BaAg3In3 in Pmmn; r2SCAN; hyperbolic bandwidth 0.00 eV; average imaginary part of the interband relative permittivity (800–2500 nm) 49
Zr6Cu5Ga in Immm; r2SCAN; atomic volume 17.6 A^3/atom